Computed values

SnSi2GeO8 (P-1) was studied in LDA (remark: doubtful: it includes the strain energy of another functional's geometry), where its SnSi3O8–SnGe3O8 mixing energy (C2/m endmembers as reference) equals 1.125 meV/atom.